First-principles data

Calculations on tetragonal Mg-Pd-Ni compound Mg5Pd4Ni (P4/mmm, tetragonal) with GGA-PBEsol yield a computed bandgap energy of 0.00 eV. With rVV10, we obtain for triclinic C5H6N2Se4 (P-1, triclinic) (P = 6 GPa) a mean density of states in a window of roughly ±0.4 eV centred on EF of 0.090 states/eV per atom. Calculations on RbZn4As3 (P4/mmm) (+0.5% biaxial strain in the (001) plane) with GGA-PBEsol (remark: doubtful: differences from other cells or methods may come from unequal k-meshes, smearings or other settings) yield a min. optical phonon freq. at Γ (imag. as negative) of 10.41 cm⁻¹. With HSE, we obtain for Mg2TlSbN4 (Pmn21) a computed bandgap energy of 1.76 eV.